DFT results

| crystal | symmetry | case | functional | result |
|---|---|---|---|---|
| Si₂W | No. 70 | - | AM05 | electronic DOS in a window of about ±0.2 eV centered on the Fermi energy 0.299 states/eV per atom |
| AgCu₃Ni | No. 44 | +3% biaxial strain in the (001) plane | HSE06 | electronic DOS in a window of about ±0.2 eV centered on the Fermi energy 0.273 states/eV per atom; energy relative to the unstrained structure 9.541 meV per atom; average in-plane stress (σ_xx + σ_yy)/2 (tensile > 0) 4.025 GPa |
| CGeTa₂ | No. 194 | - | LDA | electronic DOS in a window of about ±0.2 eV centered on the Fermi energy 0.300 states/eV per atom |
| rock-salt ScSe | - | +2% biaxial strain in the (001) plane, other dimensions held | LDA | electronic DOS in a window of about ±0.2 eV centered on the Fermi energy 0.615 states/eV per atom; average electron speed at the Fermi level 6.445 10⁵ m/s; energy relative to the unstrained structure 11.73 meV per atom; average in-plane stress (σ_xx + σ_yy)/2 (tensile > 0) 4.776 GPa |
| NiRuZn₂ | No. 123 | on the lattice of FeNiZn2 | HSE06 | electronic DOS in a window of about ±0.2 eV centered on the Fermi energy 0.695 states/eV per atom; average electron speed at the Fermi level 4.424 10⁵ m/s |
| TiAuZn2 | Fm-3m | - | HSE06 | electronic DOS in a window of about ±0.2 eV centered on the Fermi energy 0.552 states/eV per atom; average electron speed at the Fermi level 3.863 10⁵ m/s; polycrystalline shear modulus in the Voigt-Reuss-Hill approximation 33.33 GPa; Young's modulus (Voigt–Reuss–Hill average) 92.06 GPa; C11 146.1 GPa; C12 120.5 GPa |
| Sc₂Se | No. 139 | on the lattice of Sc2Te | LDA (VWN) | electronic DOS in a window of about ±0.2 eV centered on the Fermi energy 1.021 states/eV per atom |
| AgPdY₂ | No. 225 | - | TPSS | electronic DOS in a window of about ±0.2 eV centered on the Fermi energy 0.735 states/eV per atom; average electron speed at the Fermi level 5.098 10⁵ m/s |